Calculated properties

When TaNiGe (space group Pnma) is calculated with r2SCAN (remark: without LO-TO splitting), the highest zone-center phonon frequency is 305 cm-1. When Pb$_2$Ta$_2$CGe$_3$ (space group Pmm2) is calculated with MACE-MPA-0 (machine-learned potential) (remark: without LO-TO splitting), the highest zone-center phonon frequency is 574 cm-1. We ran r2SCAN on GaHg$_2$AgTe$_4$ (space group I$\bar{4}$2m) (-1.2% isotropic strain within the (001) plane) (remark: without LO-TO splitting) and found that its highest zone-center phonon frequency is 193 cm-1. We ran PBEsol on ordered Sn$_{0.25}$Si$_{0.25}$Ge$_{0.5}$ (space group Pm) (remark: without LO-TO splitting) and found that its highest zone-center phonon frequency is 375 cm-1. When W$_2$TaB$_6$ (space group R$\bar{3}$m) is calculated with PBEsol (remark: without LO-TO splitting), the highest zone-center phonon frequency is 899 cm-1. We ran r2SCAN on PtSnO$_4$ (space group I4$_1$md) (remark: without LO-TO splitting) and found that its highest zone-center phonon frequency is 788 cm-1. When RuMoNbTi (space group F$\bar{4}$3m) is calculated with PBEsol (remark: without LO-TO splitting), the highest zone-center phonon frequency is 267 cm-1. We ran SevenNet-0 (machine-learned potential) on Mg3CdO4 (space group P-43m) (remark: without LO-TO splitting) and found that its highest zone-center phonon frequency is 505 cm-1.